When ordered Hg₀.₅Zn₀.₅Se in P-4m2 is calculated with N12-SX, the computed VBM–CBM gap is 0.85 eV. We ran PBEsol on LaY₂Ga in P4/mmm (remark: without LO-TO splitting) and found that its maximum zone-center phonon frequency (no LO-TO splitting) is 153 cm-1. We ran PBEsol on Cu₂In in P4/nmm and found that its formation energy per atom is 0.05 eV per atom. Measurements on Cu2In (η, P63/mmc) find a formation enthalpy of -24 kJ/mol. We ran PET-OMat-S (machine-learned potential) on TaWMo₄ in P-3m1 and found that its lowest zone-center optical phonon frequency (negative if imaginary) is 145.5 cm-1. We ran HSE06 on MnFeIn₂ in Fm-3m and found that its total magnetic moment per atom is 1.76 Bohr magnetons per atom. When AlB5Sb5As in Pm is calculated with HSE06, the formation energy per atom is 0.23 eV per atom. We ran PBEsol on Bi₂O₂S in P-3m1 ((0001)-plane biaxial strain: +2%) (remark: without LO-TO splitting) and found that its maximum zone-center phonon frequency (no LO-TO splitting) is 382 cm-1. We ran LDA on Al₂S₃ in R-3 and found that its computed minimum direct band gap is 2.300 eV. Experimentally, Al2S3 (α, P61) has a band gap of 4.1 eV (300 K). When BeCd3Te4 in Cm is calculated with AM05, the atomic volume is 31.2 Å³ per atom. When Ba3GeSn2O9 in P-3m1 is calculated with HSE06, the computed minimum direct band gap is 2.346 eV. When Ca₃V₂O₈ in C2/m is calculated with PET-OMat-S+D3(BJ) (machine-learned potential), the atomic volume is 13.2 Å³ per atom. When In3Ga2As5 in I-4m2 is calculated with PBEsol, the formation energy per atom is -0.22 eV per atom.